Simulation summary

Task: estimate the WC result for ordered Sc₀.₅Al₀.₅N (P4/mmm) (uniaxially strained by +3.6% along [110], zero transverse strain).
Answer: orientationally averaged effective hole mass (harmonic average) 0.297 m₀